Simulation summary

When C on Si's site next to P on Si's site in 4H-SiC [P63mc] (4H polytype, charge +1, C1 symmetry) is calculated with r2SCAN meta-GGA, the average distance between the defect C atom and 4 neighboring C atoms is 1.684 Å, the ⟨d(P–C)⟩ over 4 C neighbors of the defect P is 1.837 Å and the total spin magnetic moment is 0 Bohr magnetons.